First-principles data

compound & space group & functional & bulk modulus B$_0$ [GPa] \\
\hline
Li$_2$Ni$_5$MnO$_8$ (lithium nickel manganese oxide) & P4$_2$/mmc, No. 131 & r2SCAN+U & 178 \\
ZnScGaZrN4 & R3m & r2SCAN meta-GGA & 197 \\